DFT results

Within r2SCAN, Sr3Mg7Zn4 (space group C2/m) is found to have an imaginary part of the dielectric constant due to interband transitions at 3 eV of 6.5 and an imaginary part of the dielectric constant due to interband transitions at 5 eV of 2.2.